Simulation summary

Within DFT-r2SCAN, AgCuPO₄ (space group P2₁/c, #14) is found to have an E(VB) − E(VB−1) in the spin channel of the valence-band maximum of 0.00 eV.
Mn₃RhTe₈ (space group R3̄m, #166) was studied in r2SCAN+rVV10, where its elastic constant C11 equals 61.4 GPa, its elastic constant C12 equals 23.1 GPa, its elastic constant C13 equals 21.1 GPa, its elastic constant C33 equals 42.1 GPa, its elastic constant C44 equals 7.1 GPa and its elastic constant C14 equals -1.1 GPa.
CuCmO₂ (space group R3̄m, #166) was studied in DFT-r2SCAN, where its me* equals 0.76 m0.
Within DFT-r2SCAN, Ti₃NbSn₂ (space group P3̄m1, #164) is found to have a Sn 5p electron count per atom (filled states) of 3.1 and a band center ε_5p − EF of occupied Sn states of -3.37 eV.
Within DFT-r2SCAN, ScHfN2 (space group P63/mmc) is found to have an absorptive part of the interband relative permittivity at 0.5 eV of 13, an absorptive part of the interband relative permittivity at 0.75 eV of 7.1, an absorptive part of the interband relative permittivity at 1 eV of 4.9, an absorptive part of the interband relative permittivity at 1.25 eV of 6.3, an absorptive part of the interband relative permittivity at 1.5 eV of 11 and an absorptive part of the interband relative permittivity at 2 eV of 5.7.
Within DFT-HSE06, K₃LiV₂Cl₉ (space group C2/m, #12) is found to have a computed bandgap energy of 0.50 eV.
Within DFT-r2SCAN, Nb₂Ru₅ZnB₂ (space group P4/mbm, #127) is found to have an absorptive part of the interband relative permittivity at 0.5 eV of 40, an absorptive part of the interband relative permittivity at 0.75 eV of 19, an absorptive part of the interband relative permittivity at 1 eV of 21, an absorptive part of the interband relative permittivity at 1.25 eV of 27, an absorptive part of the interband relative permittivity at 1.5 eV of 27 and an absorptive part of the interband relative permittivity at 2 eV of 28.
Within DFT-r2SCAN, BaUTiO6 (space group P21/c) is found to have a Vzz at the Ba nucleus of -8.73 ×10²¹ V/m², a barium electric field gradient (EFG) asymmetry parameter of 0.08, a size of the Ba NMR quadrupolar coupling CQ of 49.8 MHz, a frequency of the uppermost Ba NQR line of 24.9 MHz, a Vzz at the U nucleus of 78.1 ×10²¹ V/m² and a uranium electric field gradient (EFG) asymmetry parameter of 0.47.